First-principles data

Q: What does DFT (r2SCAN) give for MgZn3S4 in P3m1 (on the lattice of MgCd3S4)?
A: The lowest optical phonon frequency at Γ (imaginary shown as negative) is 55.41 cm⁻¹.

Task: estimate the PET-OMAD-S (machine-learned potential) result for ScTiCu4ZnAl in P4/mmm.
Answer: lowest optical phonon frequency at Γ (imaginary shown as negative) 47.91 cm⁻¹

Q: What does DFT (r2SCAN) give for cristobalite-type PNO in I2₁2₁2₁ (ε_[100] = -1.6%, uniaxial)?
A: The lowest optical phonon frequency at Γ (imaginary shown as negative) is 234.5 cm⁻¹, the average ε∞ is 3.067 and the static refractive index n(0) averaged over directions is 1.751.

Q: What does PET-OMat-S (machine-learned potential) give for orthorhombic Cu₂SnTe₃ (copper tin telluride) in Imm2 (at 3 GPa)?
A: The lowest optical phonon frequency at Γ (imaginary shown as negative) is 37.79 cm⁻¹.

Task: estimate the r2SCAN+D3(BJ) result for YFI2 in P63/mmc (+3% biaxial strain in the (11-20) plane, other dimensions held).
Answer: lowest optical phonon frequency at Γ (imaginary shown as negative) 10.09 cm⁻¹

Task: estimate the hybrid DFT (HSE06) result for rhombohedral ordered ZnS₀.₇₅Te₀.₂₅ in R3m.
Answer: lowest optical phonon frequency at Γ (imaginary shown as negative) 42.81 cm⁻¹

Task: estimate the MACE-MPA-0 (machine-learned potential) result for cubic ZrCoPtZn intermetallic in F-43m.
Answer: lowest optical phonon frequency at Γ (imaginary shown as negative) 136.1 cm⁻¹

Q: What does rVV10 give for trigonal Hf₃S₂Se₂Te₂ in P3m1 ((0001) biaxial strain, ε∥ = -2.25%, ε⊥ = 0)?
A: The lowest optical phonon frequency at Γ (imaginary shown as negative) is 18.65 cm⁻¹.

Task: estimate the SevenNet-l3i5 (machine-learned potential) result for rhombohedral La₂PTe in R-3m.
Answer: lowest optical phonon frequency at Γ (imaginary shown as negative) 85.21 cm⁻¹

Q: What does PET-OMAD-S (machine-learned potential) give for YWO4 in Cmmm (-3% biaxial strain in the (001) plane)?
A: The lowest optical phonon frequency at Γ (imaginary shown as negative) is -65.03 cm⁻¹.

Q: What does DFT (r2SCAN) give for NaBa4CuC2O10 in I-42m?
A: The lowest optical phonon frequency at Γ (imaginary shown as negative) is 39.64 cm⁻¹, the average ε∞ is 3.498, the static refractive index n(0) averaged over directions is 1.870 and the optical anisotropy Δn (ne − no) is -0.068.

Q: What does hybrid DFT (HSE06) give for tetragonal FePt intermetallic in P4/mmm (lattice fixed to that of TaPt)?
A: The lowest optical phonon frequency at Γ (imaginary shown as negative) is 100.1 cm⁻¹.

Task: estimate the SevenNet-l3i5+D3(BJ) (machine-learned potential) result for AgAuS in P21/m (+2% biaxial strain in the (100) plane).
Answer: lowest optical phonon frequency at Γ (imaginary shown as negative) 21.68 cm⁻¹

Task: estimate the PET-OMAD-S+D3(BJ) (machine-learned potential) result for monoclinic GaBr (gallium bromide) in C2/m (lattice fixed to that of GaCl).
Answer: lowest optical phonon frequency at Γ (imaginary shown as negative) 26.05 cm⁻¹

Q: What does MACE-MPA-0 (machine-learned potential) give for Ti2WNi in Fm-3m?
A: The lowest optical phonon frequency at Γ (imaginary shown as negative) is 175.6 cm⁻¹.

Q: What does PET-MAD-S 1.6 (machine-learned potential) give for tetragonal SnCa₂GeAs₄ in I-4?
A: The lowest optical phonon frequency at Γ (imaginary shown as negative) is 51.32 cm⁻¹.

Task: estimate the DFT (PBEsol) result for trigonal Mg₃P₂ (magnesium phosphide) in P-3m1.
Answer: lowest optical phonon frequency at Γ (imaginary shown as negative) 162.3 cm⁻¹, average ε∞ 9.298, average linear thermal expansion coefficient at 300 K 15.50 ×10⁻⁶ K⁻¹, CTE perpendicular to c at 300 K 13.29 ×10⁻⁶ K⁻¹, linear thermal expansion coefficient parallel to the c axis at 300 K 19.93 ×10⁻⁶ K⁻¹ and heat-capacity-weighted average of the mode Grüneisen parameters at 300 K 1.538

Task: estimate the DFT (PBEsol) result for triclinic Mg₄Si₃GeN₈ in P1 (+2.4% [010] uniaxial strain, lateral dimensions fixed).
Answer: lowest optical phonon frequency at Γ (imaginary shown as negative) 185.6 cm⁻¹, average ε∞ 4.610 and static refractive index n(0) averaged over directions 2.147

Q: What does PET-OMat-S (machine-learned potential) give for tetragonal Ti₂CuPb intermetallic in P4/mmm?
A: The lowest optical phonon frequency at Γ (imaginary shown as negative) is 101.1 cm⁻¹.

Q: What does DFT (PBEsol) give for orthorhombic Hg₃SnSe₂Te₂ in Fmm2?
A: The lowest optical phonon frequency at Γ (imaginary shown as negative) is 25.97 cm⁻¹.

Task: estimate the DFT (r2SCAN) result for tetragonal SnBe₂GeAs₄ in I-4 (under biaxial strain of +1% in the (001) plane).
Answer: lowest optical phonon frequency at Γ (imaginary shown as negative) 93.25 cm⁻¹

Task: estimate the DFT (r2SCAN) result for tetragonal Mg₂HfZr₇Zn₂ intermetallic in I4mm (ε_[001] = +3%, uniaxial).
Answer: lowest optical phonon frequency at Γ (imaginary shown as negative) 73.41 cm⁻¹

Task: estimate the DFT (r2SCAN) result for monoclinic ordered PbSi₀.₅Ge₁.₅ in Cm (remark: metallic, and in good metals electrons carry most of the heat; the lattice part leaves out scattering by electrons, so may be too high).
Answer: lowest optical phonon frequency at Γ (imaginary shown as negative) 41.34 cm⁻¹, mean phonon thermal conductivity κph at a temperature of 300 K 10.20 W m-1 K-1 and mean phonon thermal conductivity κph at 300 K, excluding phonon-isotope scattering 10.41 W m-1 K-1

Q: What does hybrid DFT (HSE06) give for Nb2InB2 in Cmmm?
A: The lowest optical phonon frequency at Γ (imaginary shown as negative) is 88.85 cm⁻¹.